Within RPBE-D3//r2SCAN+rVV10, GaEt3 adsorbed on Si0.5Ge0.5(100), with OH on each dimer's Si and H on its Ge, on alternate sides of the row (not dissociated, surface concentration 0.82E14 cm-2) (remark: not checked against measurements; one random arrangement of the alloy) is found to have an adsorption energy, defined as E(adsorbate/surface) − E(surface) − E(free adsorbate) of -0.90 eV.
bcc W(110) under a monolayer of hexagonal BN (surface unit cell of area 114 Å²) was studied in LAK + Boltzmann transport (remark: the same calculation in r2SCAN missed its lab check), where its surface diffuseness 1 − p (0 = fully specular) equals 0.029, its direction-averaged (ρ − ρ_bulk)·d per surface of a thick film equals 0.48 μΩ cm nm, its resistivity increase due to surface scattering times film thickness, per surface, for thick films carrying current along [001] equals 0.43 μΩ cm nm and its resistivity increase due to surface scattering times film thickness, per surface, for thick films carrying current along [1-10] equals 0.53 μΩ cm nm.
S substituting for Si at the coincidence interface of Pnma NiSi(010) with two sheets of graphene (one solute atom per 1.13 nm², matched at 4:21 surface cells, rotated by 12.6°, graphene strained by 2.4% and 1%) was studied in rev-vdW-DF2 (remark: the same calculation in r2SCAN missed its lab check; an idealized interface, with no sites tried inside the graphene), where its change in ideal work of separation per segregant atom, Rice-Wang thermodynamic model, segregant on the NiSi fracture surface (negative if embrittling) equals -0.22 eV.
Within RPBE on rescaled rev-vdW-DF2 geometries, S substituting for one Al atom at a depth of 4.4 Å in Al/Ir-terminated IrAl(110) (remark: the same calculation in rev-vdW-DF2 missed its lab check on pure metals) is found to have a substitution energy ΔE_sub (S reservoir: H2S gas minus H2, Al reservoir: solid Al) of 4.65 eV.
The etch step (*O)2SiF2 + HBr(g) → (*O)SiBrF2 + *OH (HBr breaking the Si-O back bond; once the site has reacted with 1 HF) on OH-functionalized amorphous SiO2 at 4.1 OH/nm² (1.45 nm² slab cell, reaction at the Si with starting bonds of 1.57 and 1.58 Å to F and 1.60 and 1.61 Å to O, of which the 1.61 Å one is cleaved) was studied in r2SCAN+rVV10 (remark: one patch of a glass that a learned potential made; one site of one small amorphous model; the surface is metastable, as it has a lower form; charges from the smooth valence density), where its q_Bader(TS) summed over the atoms from the gas equals -0.01 e and its summed Bader partial charge of the atoms supplied by the gas (after reaction, before product desorption) equals 0.01 e.
substitutional N on one Si site 1.9 Å below the Si-terminated PtSi(011) surface (axis convention b < a < c, N relaxes away from the substitutional site) was studied in BEEF-vdW on rescaled rev-vdW-DF2 geometries (remark: the same calculation in rev-vdW-DF2 missed its lab check on pure metals; metastable, as a structure with a displaced host atom lies lower), where its substitution energy of N for Si (N referenced to gas-phase NH3 minus 3/2 H2, Si to solid Si) equals 3.24 eV.
the reaction HCOOH* → HCO* + OH* on Ru(0001) precovered with 1.9 (Cp) per nm² (surface cell area 1.59 nm²) was studied in rev-vdW-DF2 (remark: this method missed its lab check on clean surfaces' barriers; a reactant or product has no intact minimum; the clean surface's cell may differ in width), where its ΔΔE_TS (covered − clean, each vs. gas phase) equals -0.13 eV.
An O vacancy (3.8 Å into the amorphous SiO2 from the electrode's outer plane; nearest its centre are Si at 1.3 Å, Si at 1.3 Å and O at 2.3 Å) in a stack of amorphous SiO2 between Ru(0001) electrodes with 1.1 more O per nm² was studied in PBEsol on r2SCAN geometries (remark: atoms' shifts narrowly missed their lab check; one small model of the interface), where its initial-state ΔBE(Si 2p) due to the defect (avg. of 2 atoms, higher ΔBE of 2 site types 3.9 Å from defect center) equals 0.08 eV, its defect-induced initial-state Si 2p core-level shift for one atom 4.1 Å from the defect center equals -0.03 eV and its defect-induced initial-state O 1s core-level shift for one atom 4.1 Å from the defect center equals -0.04 eV.
A Hf(Ru) center in RuAl (ruthenium aluminide) in Pm-3m, No. 221 was studied in RPBE + defect scattering theory (remark: not checked against measurements; may not be converged with the cell's size), where its residual resistivity per atomic percent in the dilute limit equals 9.80 μΩ cm per at.%.
A surface W atom (bonded to 10 W, and to Mo and Cl of the adsorbate; 0.1 Å above the adsorbate-free surface's top heavy atom; one of 4 alike) beside the adsorbed product of the step MoCl4* → MoCl3* + Cl* (earlier: MoCl5 dissociates at its bond to Cl) on pristine W(110) (coverage = 0.88/nm2) was studied in r2SCAN ΔSCF on r2SCAN+rVV10 geometries (remark: its lab check passed, but had no case like this; the product may have lower forms), where its Fermi-referenced W 4f7/2 XPS binding energy calibrated to a single measured peak equals 31.33 eV, its W 4f7/2 core-level shift with respect to the substrate line equals -0.06 eV, its initial-state contribution to the W 4f7/2 core-level shift relative to the substrate peak equals -0.02 eV and its final-state relaxation term in BE(W 4f7/2) − BE(substrate W 4f7/2) equals -0.04 eV.
Within LAK on r2SCAN geometries, an O atom (of a hydroxyl; neighbours Zn at 2.05 Å (which has 5 O), In at 2.15 Å (6 O); H at 0.971 Å; 0.97 Å from the defect) at interstitial H (charge -1; as a hydroxyl; nearest metals Zn at 2.7 Å, In at 2.7 Å, Ga at 3.0 Å, Ga at 3.1 Å and In at 3.2 Å) in InGaZnO4 in a low-density amorphous state at 5.24 g/cm³ (remark: such values missed their lab check; a learned potential made the glass; metals trap two of the electrons, and in HSE06 such forms are almost never as stable as charge +1; includes a lasting rearrangement of the glass) is found to have a ¹⁷O C_Q of -6.47 MHz and an asymmetry ηQ of the quadrupole coupling tensor of 0.30.
β-Ga2O3 (C2/m) with S on 5.56% of the O sites (3.2×10²¹ cm⁻³) (periodic array of neutral dopants, site beside 3 Ga (1 of them tetrahedral), at the undoped r2SCAN lattice, no spin-orbit coupling) was studied in r2SCAN (remark: not checked against measurements; the valence band edge is ill-defined), where its computed mean energy of the lowest impurity band in the gap (above the valence band edge) equals 0.27 eV, its computed bottom of the lowest impurity band in the gap (above the valence band edge) equals 0.07 eV, its computed top of the lowest impurity band in the gap (above the valence band edge) equals 0.45 eV, its filling of the lowest impurity band in the gap equals 100 %, its share on S of the lowest impurity band in the gap equals 29 % and its share on S's neighbors of the lowest impurity band in the gap equals 9 %.
Within r2SCAN on r2SCAN+rVV10 geometries, the reaction Si-H + HF → Si-F + H2 of one molecule with one Si-H bond in amorphous silicon nitride with 20 at.% incorporated H (SiN:H, simulated as Si44N62H26) (at one 1.48 Å bond selected for a low transition-state energy, attacked Si coordinated by H (1.48 Å) and three N (1.69, 1.72 and 1.78 Å), leaving H by 1 Si) (remark: barely checked against measurements; the glass is a bond-switching model; other bonds change too; probably about 0.2 eV too low, to judge by coupled cluster on molecules) is found to have an ETS (vs. free gas + empty glass) of 0.57 eV and a barrier to reaction from the molecule's energetically most favourable state beside the bond of 1.30 eV.
an interstitial Ca in organosilicate glass (SiCOH) where methyl groups number one-third of the Si atoms (defect charge +2, EF at mid-gap, mean over cells (lowest-energy site in each)) was studied in DD-PBE0 on r2SCAN geometries (remark: not checked against measurements; the glass is a bond-switching model), where its E_sol (ref. free Ca atom) equals -4.17 eV.
Within RPBE//rev-vdW-DF2, the reaction Ta((CH3)3CN)(N(CH3)2)(NH)* → Ta((CH3)3CN)(NH)* + N(CH3)2* on N-terminated ε-TaN(10-11) (remark: this method puts whole depositions too far uphill) is found to have a ΔrE for separately adsorbed species of 0.42 eV.
Within PBEsol on HSE06 geometries, the Zn(Si)–H(i) pair in diamond cubic silicon (charge 0, spin 1/2, about C1 symmetry, nucleus: Si with 4 Si at 2.36 to 2.37 Å, 3.76 Å from the atom with the most spin) (remark: probably depends on the cell's size) is found to have a Voronoi spin population of the atom of 0.024 electrons.
Within rev-vdW-DF2, the transition state for diffusion of O into the Si-terminated NiSi2(111) surface (2.0 O atoms/nm², between its most stable site up to 2.58 Å deep and that 2.58 to 5.16 Å deep) is found to have a maximal displacement magnitude among host atoms of 0.58 Å and an E_strain(host) of 1.44 eV.
Within r2SCAN, an In atom (bonded to 5 O and 1 H; to 6 O without the defect; 2.00 Å from the defect) at an O vacancy holding two H (charge 0; as two H on metals; the missing O was bonded to 3 In; nearest metals In at 2.1 Å, In at 2.1 Å, In at 2.1 Å, Ga at 3.2 Å and Zn at 3.7 Å) in amorphous indium gallium zinc oxide with an atomic ratio of In:Ga:Zn = 1:2:1 (remark: not checked against measurements; a learned potential made the glass; with the core hole its sign may differ) is found to have an initial-state indium 1s core-electron binding energy minus its mean value in the film without defects of -0.12 eV and an In 1s binding energy shift without final-state effects, relative to the same atom in the absence of the defect of 0.83 eV.
Within B2GP-PLYP-D3(BJ)//ωB97X-D3(BJ), the gas-phase dissociative ionization e⁻ + Mo(SiMe3)F5 → Mo(SiMe3)F4⁺ (rearranged) + F + 2 e⁻ (remark: not checked against measurements; the neutral has a lower form) is found to have a reaction threshold energy from thermochemistry at 0 K of 10.45 eV.
Within B2GP-PLYP-D3(BJ)//ωB97X-D3(BJ), gaseous GaBrI (name: bromoiodogallium) (remark: not checked against measurements; probably a little low, as the bonds to iodine come out too short) is found to have a vertical EA of 2.39 eV and a first VDE of the corresponding monoanion of 3.48 eV.
Within r2SCAN, H impurity at the coincidence-matched Ir(111)/Ta(110) (bcc) heterointerface (lowest-energy site, 1 solute per 0.77 nm², 6:5 coincidence of surface cells, 19.5° rotation, Ta strained 0.8% and -1.3%) (remark: an idealized interface, with no sites tried inside the Ta) is found to have a nearest Ta neighbor distance of the H solute of 1.92 Å, a net Bader charge of the H solute of -0.72 e and a Voronoi polyhedral volume of the H solute atom of 10.4 Å³.
Within r2SCAN+rVV10, the reaction Si-CH3 + H2O → Si-OH + CH4 of one molecule with one Si-CH3 bond in low-k organosilicate glass (SiCOH) with a 1:3 CH3:Si ratio (Si30C10O55H30 supercell) (reaction product from one 1.83 Å bond picked for low TS energy, with 3 O and 1 C on the attacked Si and 3 H and 1 Si on the leaving C, whose other bonds made 110°, 111° and 112° with the reacting bond) (remark: the glass is a bond-switching model) is found to have a Si···O separation of the attacked centre and the guest molecule's O of 1.61 Å.
The etch step *NH + HBr(g) → Br (on 1 Al) + *NH-H (HBr splitting its H-Br bond; once the site has reacted with 1 HBr) on bare AlN(10-10) (0.93 nm² cell) was studied in r2SCAN+rVV10 (remark: charges from the smooth valence density), where its q_Bader(TS) summed over the atoms from the gas equals -0.12 e and its summed Bader partial charge of the atoms supplied by the gas (after reaction, before product desorption) equals -0.33 e.
Within rev-vdW-DF2, solid Cu(tfac)2 (molecular crystal, space group P-1, Z = 1 in the primitive cell) (remark: this method missed its lab check on differences between like compounds; melting and decomposition are ignored; this method overstates metal-organics' vapor pressures, on average over tenfold; a very soft mode may overstate the entropy and pressure; this functional's sublimation energies depend on the pseudopotentials) is found to have a log10(p_vap/Pa) at 25 °C of -2.8, a log10(p_vap/Pa) at 75 °C of 0.3, a log10(p_vap/Pa) at 125 °C of 2.5, a log10(p_vap/Pa) at 175 °C of 4.3 and a temperature giving 1 Torr saturation vapor pressure over the solid of 388 K.